First-principles data

Within harmonic transition-state theory on r2SCAN+rVV10//rev-vdW-DF2, the reaction CHC(CF3)(O)O* → CHC(CF3)O* + O* on Ir(100) (remark: the same calculation in rev-vdW-DF2 missed its lab check on barriers; the barrier may be too low, as DFT didn't follow the whole path) is found to have a log10 of the forward rate constant in s⁻¹ at 200 °C of 11.0, a log10 of the forward rate constant in s⁻¹ at 300 °C of 11.4, a log10 of the forward rate constant in s⁻¹ at 400 °C of 11.7 and a log10 of the reverse rate coefficient in s⁻¹ per surface site at 300 °C, for unit coverages of the reacting species of 4.5.

the reaction AlClI2* → AlI2* + Cl* on Al-terminated NiAl(100) was studied in harmonic transition-state theory on RPBE//rev-vdW-DF2, where its log10 of the forward rate constant in s⁻¹ at 200 °C equals 7.2, its log10 of the forward rate constant in s⁻¹ at 300 °C equals 8.2, its log10 of the forward rate constant in s⁻¹ at 400 °C equals 9.0 and its log₁₀ of the surface reaction probability per collision from the gas phase at 300 °C equals 0.0.

Within harmonic transition-state theory on r2SCAN+rVV10//rev-vdW-DF2, the surface reaction RuO(OH)_ads → RuO2_ads + H_ads on RuAl(110), Al/Ru termination (remark: the same calculation in rev-vdW-DF2 missed its lab check on barriers; the slab's lower magnetic state isn't used) is found to have a log10 of the forward rate constant in s⁻¹ at 200 °C of 4.6, a log10 of the forward rate constant in s⁻¹ at 300 °C of 6.1, a log10 of the forward rate constant in s⁻¹ at 400 °C of 7.2 and a log10 of the reverse rate coefficient in s⁻¹ per surface site at 300 °C, for unit coverages of the reacting species of 2.5.

the reaction Ru(acac)2(CO)2* → Ru(CH3C(O)CHC(CH2)O)(acac)(CO)2* + H* on Ru(10-15) precovered with 1.2 acac per nm² (1.69 nm² cell, acac: acetylacetonate) was studied in harmonic transition-state theory on optB88-vdW//rev-vdW-DF2 (remark: the same calculation in rev-vdW-DF2 missed its lab check on clean surfaces' barriers; may be too fast, as any rise to the separated fragments isn't counted), where its log10 of the forward rate constant in s⁻¹ at 200 °C equals 10.4, its log10 of the forward rate constant in s⁻¹ at 300 °C equals 10.7 and its log10 of the forward rate constant in s⁻¹ at 400 °C equals 11.0.

CH3CH2OH* dissociation to CH3CHOH* + H* on PF3/Rh(111) with 3.0 PF3 species/nm² (1.01 nm² cell) was studied in harmonic transition-state theory on optB88-vdW//rev-vdW-DF2 (remark: the same calculation in rev-vdW-DF2 missed its lab check on clean surfaces' barriers), where its log10 of the forward rate constant in s⁻¹ at 200 °C equals 6.4, its log10 of the forward rate constant in s⁻¹ at 300 °C equals 7.6, its log10 of the forward rate constant in s⁻¹ at 400 °C equals 8.4 and its log10 of the reverse rate coefficient in s⁻¹ per surface site at 300 °C, for unit coverages of the reacting species equals 6.3.

Within harmonic transition-state theory on optB88-vdW//rev-vdW-DF2, cleavage of iodine from surface-bound MoI3, with MoI2 and I both staying adsorbed, on Mo5Si3(110) terminated by silicon (remark: the same calculation in rev-vdW-DF2 missed its lab check on barriers; close to its periodic image, so may depend on the cell's size; the barrier may be too low, as DFT didn't follow the whole path) is found to have a log10 of the forward rate constant in s⁻¹ at 200 °C of 8.4, a log10 of the forward rate constant in s⁻¹ at 300 °C of 9.1, a log10 of the forward rate constant in s⁻¹ at 400 °C of 9.6 and a log10 of the reverse rate coefficient in s⁻¹ per surface site at 300 °C, for unit coverages of the reacting species of 5.2.

Within harmonic transition-state theory on RPBE//rev-vdW-DF2, the reaction CH3CH* → CH2CH* + H* on Al/Cu-terminated θ-CuAl2(101) is found to have a log10 of the forward rate constant in s⁻¹ at 200 °C of 1.3, a log10 of the forward rate constant in s⁻¹ at 300 °C of 3.3, a log10 of the forward rate constant in s⁻¹ at 400 °C of 4.7 and a log10 of the reverse rate coefficient in s⁻¹ per surface site at 300 °C, for unit coverages of the reacting species of 3.7.

the elementary step H2O(ads) + F(ads) → HF(ads) + OH(ads) on η2-CuAl(001) (Al/Cu termination, axes b < c < a) was studied in harmonic transition-state theory on r2SCAN+rVV10//rev-vdW-DF2 (remark: the same calculation in rev-vdW-DF2 missed its lab check on barriers; a lower minimum lies just before the saddle), where its log10 of the site-normalized forward rate constant in s⁻¹ at unit coverages, 200 °C equals 2.1, its log10 of the site-normalized forward rate constant in s⁻¹ at unit coverages, 300 °C equals 4.2 and its log10 of the site-normalized forward rate constant in s⁻¹ at unit coverages, 400 °C equals 5.7.

H2O* dissociation to OH* + H* on C6H6/Mo(110) with 1.7 C6H6 species/nm² (1.75 nm² cell) was studied in harmonic transition-state theory on RPBE//rev-vdW-DF2, where its log10 of the forward rate constant in s⁻¹ at 200 °C equals 8.0, its log10 of the forward rate constant in s⁻¹ at 300 °C equals 8.8, its log10 of the forward rate constant in s⁻¹ at 400 °C equals 9.3 and its log10 of the reverse rate coefficient in s⁻¹ per surface site at 300 °C, for unit coverages of the reacting species equals -0.3.

Within harmonic transition-state theory on optB88-vdW//rev-vdW-DF2, CCHCHCHCCHCHC(a) → CCHCHCCCHCHC(a) + H(a) on the Pt(111) facet (remark: the same calculation in rev-vdW-DF2 missed its lab check on barriers) is found to have a log10 of the forward rate constant in s⁻¹ at 200 °C of 7.5, a log10 of the forward rate constant in s⁻¹ at 300 °C of 8.6, a log10 of the forward rate constant in s⁻¹ at 400 °C of 9.3 and a log10 of the reverse rate coefficient in s⁻¹ per surface site at 300 °C, for unit coverages of the reacting species of 6.8.

SiH3N(CH3)2* dissociation into SiH2N(CH3)2* and H* on Si-terminated Mo3Si(110) with 7.4 preadsorbed Br atoms per nm² (1.35 nm² cell) was studied in harmonic transition-state theory on optB88-vdW//rev-vdW-DF2 (remark: the same calculation in rev-vdW-DF2 missed its lab check on clean surfaces' barriers; getting through the layer probably has a higher barrier; may be too fast, as any rise to the separated fragments isn't counted), where its log10 of the forward rate constant in s⁻¹ at 200 °C equals -3.2, its log10 of the forward rate constant in s⁻¹ at 300 °C equals -1.0, its log10 of the forward rate constant in s⁻¹ at 400 °C equals 0.5 and its log10 of the reactive sticking coefficient at 300 °C, neglecting site blocking by the layer equals -12.7.

the AlH3I* → AlH3* + I* step on Al-terminated D0₂₃-ZrAl3(110) was studied in harmonic transition-state theory on r2SCAN+rVV10//rev-vdW-DF2 (remark: the same calculation in rev-vdW-DF2 missed its lab check on barriers), where its log10 of the forward rate constant in s⁻¹ at 200 °C equals 11.5, its log10 of the forward rate constant in s⁻¹ at 300 °C equals 11.6, its log10 of the forward rate constant in s⁻¹ at 400 °C equals 11.7 and its log10 of the reverse rate coefficient in s⁻¹ per surface site at 300 °C, for unit coverages of the reacting species equals 8.3.

H transfer from adsorbed Si2H6 to the surface, leaving adsorbed SiH3SiH2, on Si-terminated C54-TiSi2(111) already bearing 10.3 CH3 per square nanometer (1.36 nm² cell) was studied in harmonic transition-state theory on optB88-vdW//rev-vdW-DF2 (remark: the same calculation in rev-vdW-DF2 missed its lab check on clean surfaces' barriers; the surface itself rearranges; the layer rearranges into a lower form than its reference; an adsorbed state may be short-lived; the layer has a lower arrangement that the search missed; counts from the reactant's rearranged layer; may include a further rebuilding of the surface; the barrier may be too low, as DFT didn't follow the whole path), where its log10 of the forward rate constant in s⁻¹ at 200 °C equals -11.7, its log10 of the forward rate constant in s⁻¹ at 300 °C equals -7.6 and its log10 of the forward rate constant in s⁻¹ at 400 °C equals -4.7.

the cyclo[C(CHCH3)CHCHCHCH](a) → cyclo[C(CHCH2)CHCHCHCH](a) + H(a) step on a Ni2Al3(10-11) slab with Al termination was studied in harmonic transition-state theory on rev-vdW-DF2 (remark: this method missed its lab check on barriers), where its log10 of the forward rate constant in s⁻¹ at 200 °C equals 0.9, its log10 of the forward rate constant in s⁻¹ at 300 °C equals 3.0, its log10 of the forward rate constant in s⁻¹ at 400 °C equals 4.6, its log10 of the reverse rate coefficient in s⁻¹ per surface site at 300 °C, for unit coverages of the reacting species equals 1.1 and its log₁₀ of the surface reaction probability per collision from the gas phase at 300 °C equals 0.0.

the splitting of surface-bound Si2H6 into adsorbed SiH3SiH2 and one hydrogen adatom on the silicon-terminated (112) face of tetragonal MoSi2 precovered with 6.5 bromine atoms per square nanometer (1.24 nm² cell) was studied in harmonic transition-state theory on rev-vdW-DF2 (remark: this method missed its lab check on clean surfaces' barriers; the surface itself rearranges; the layer has a lower arrangement that the search missed), where its log10 of the forward rate constant in s⁻¹ at 200 °C equals 2.0, its log10 of the forward rate constant in s⁻¹ at 300 °C equals 3.6 and its log10 of the forward rate constant in s⁻¹ at 400 °C equals 4.7.

Within harmonic transition-state theory on rev-vdW-DF2, the reaction Ni(tmeda)Cl2* → NiCl2* + tmeda* on Ni/Si-terminated NiSi(111) precovered with 2.6 H per nm² (1.54 nm² cell, tmeda: tetramethylethylenediamine) (remark: this method missed its lab check on clean surfaces' barriers; an adsorbed state may be short-lived; the path may rise further; only an estimate, as no saddle converged; may be too fast, as any rise to the separated fragments isn't counted) is found to have a log10 of the forward rate constant in s⁻¹ at 200 °C of 9.2, a log10 of the forward rate constant in s⁻¹ at 300 °C of 9.8 and a log10 of the forward rate constant in s⁻¹ at 400 °C of 10.2.

Within harmonic transition-state theory on optB88-vdW//rev-vdW-DF2, the reaction TiCpCl3* → TiCl3* + (Cp)* on Al-terminated γ-TiAl(110) precovered with 7.3 CH3 per nm² (1.37 nm² cell) (remark: the same calculation in rev-vdW-DF2 missed its lab check on clean surfaces' barriers; the surface itself rearranges; the layer rearranges into a lower form than its reference; the saddle has no imaginary mode on a rigid slab; the program warned about an electronic state; counts from the reactant's rearranged layer; a lower path may have been missed; DFT didn't follow the whole path; may be too fast, as any rise to the separated fragments isn't counted) is found to have a log10 of the forward rate constant in s⁻¹ at 200 °C of -4.2, a log10 of the forward rate constant in s⁻¹ at 300 °C of -1.0 and a log10 of the forward rate constant in s⁻¹ at 400 °C of 1.1.

the surface reaction NH2(ads) + O(ads) → NH(ads) + OH(ads) on Hf/N-terminated HfN(100) was studied in harmonic transition-state theory on rev-vdW-DF2 (remark: this method missed its lab check on barriers), where its log10 of the site-normalized forward rate constant in s⁻¹ at unit coverages, 200 °C equals 9.2, its log10 of the site-normalized forward rate constant in s⁻¹ at unit coverages, 300 °C equals 9.9, its log10 of the site-normalized forward rate constant in s⁻¹ at unit coverages, 400 °C equals 10.3 and its log10 of the reverse rate coefficient in s⁻¹ per surface site at 300 °C, for unit coverages of the reacting species equals 11.8.